Simulation summary

Sn₃PbSe₂Te₂ (space group Fmm2, orthorhombic)
functional: r2SCAN meta-GGA
average bond length from Sn to its 6 closest atoms: 3.163 Å

SnGeSSe₃ (space group Pm, monoclinic)
functional: r2SCAN+D3(BJ)
average bond length from Sn to its 6 closest atoms: 2.652 Å
average bond length from Ge to its 6 closest atoms: 2.549 Å

Ca₄SnPbTe₆ (space group C2/m, monoclinic)
functional: HSE06 hybrid DFT
average bond length from Sn to its 6 closest atoms: 3.196 Å
average bond length from Pb to its 6 closest atoms: 3.244 Å

Sn₄S₃Se (space group C2/m, monoclinic)
functional: DFT (PBEsol)
average bond length from Sn to its 6 closest atoms: 2.896 Å